Computed values

We ran HSE06 on CaSr2NSb [No. 74] (remark: doubtful: it includes the strain energy of another functional's geometry) and found that its enthalpy of formation is -1.04 eV atom⁻¹.